C<sub>15</sub>H<sub>10</sub>ClNO<sub>4</sub>S (P-1) / r²SCAN+rVV10 / mean Bader atomic volume of carbon: 10.3 Å3 / mean Bader atomic volume of hydrogen: 5.4 Å3 / mean Bader atomic volume of oxygen: 17.4 Å3 / mean Bader atomic volume of nitrogen: 12.6 Å3 / mean Bader atomic volume of sulfur: 5.5 Å3 / mean Bader atomic volume of chlorine: 28.6 Å3